First-principles data

compound	case	method	remark	reaction energy per molecule relative to the uncoated surface and gas-phase molecules (negative = favorable) [eV]
clean Cu(111)	ordered monolayer of the thiol C6HF5S (R-SH → RS* + ½ H2, R = pentafluorophenyl), grafting density 2.6 molecules/nm², 1 per simulation cell	r²SCAN+rVV10 on rev-vdW-DF2 geometries	not checked against measurements; without the metal adatoms that real thiolates bind	-1.69